At the PET-OMat-S (machine-learned potential) level, WAu3 (space group Pmmn) shows a bulk modulus of 173 GPa.

At the r2SCAN+rVV10 level, Pb2GeBr6 (space group R-3m, rhombohedral) shows a bulk modulus of 17 GPa.

According to GGA-PBEsol, ZnLuCsF6 (space group P312, trigonal) has a bulk modulus of 32 GPa.

At the PET-OMat-S (machine-learned potential) level, TaGeAs (space group P4/nmm, tetragonal) shows a bulk modulus of 141 GPa.

At the HSE level, Ga2Ir3V (space group P4/mmm, tetragonal) (under 5 GPa) shows a bulk modulus of 295 GPa.

At the r²SCAN level, Ru4MnSi3 (space group I4/mmm, tetragonal) shows a bulk modulus of 265 GPa.

At the rVV10 level, IrTeBr (space group Pmmn) shows a bulk modulus of 41 GPa.

According to GGA-PBEsol, Au4AgGa (space group Cmmm) (on the lattice of Au4CuGa) has a bulk modulus of 206 GPa.